We ran HSE06 on r2SCAN geometries on an In atom (bonded to 6 O at 2.08 to 2.54 Å) in amorphous InGaZnO4 (defect-free, melt-quenched sample 2) (remark: such values missed their lab check, which had only other elements; a learned potential made the glass; the sign means little, as η is near 1) and found that its quadrupole coupling C_Q of ¹¹⁵In is 124 MHz.